First-principles data

compound  case  method  result
isolated neutral Kr–Te atom pair  lowest state identified, negative values mean the tellurium end is negative  scalar-relativistic r2SCAN  dipole moment μ at an interatomic distance of 0.3 Å -2.94 D; dipole moment μ at an interatomic distance of 0.35 Å -4.03 D; dipole moment μ at an interatomic distance of 0.4 Å -2.94 D; dipole moment μ at an interatomic distance of 0.45 Å 0.09 D; dipole moment μ at an interatomic distance of 0.5 Å -0.26 D; dipole moment μ at an interatomic distance of 0.6 Å -2.04 D
gaseous Ge(SH)  name: (sulfanyl)germanium  ωB97M-V without VV10//ωB97X-D3(BJ)  net dipole moment 1.03 D
gaseous InF3(py)  py: pyridine  PBE0-D3(BJ)  permanent electric dipole moment 8.81 D; orbital energy of the HOMO -9.11 eV; computed H-L gap 6.58 eV; zero point energy 253.4 kJ/mol; S° at T = 298 K 455 J/(mol K); harmonic vibrational frequency of the most intense IR band 591 cm-1
gaseous AlF3(AsH3)  -  PBE0-D3(BJ)  permanent electric dipole moment 5.33 D; orbital energy of the HOMO -9.74 eV; computed H-L gap 8.63 eV; zero point energy 84.8 kJ/mol; S° at T = 298 K 370 J/(mol K); harmonic vibrational frequency of the most intense IR band 894 cm-1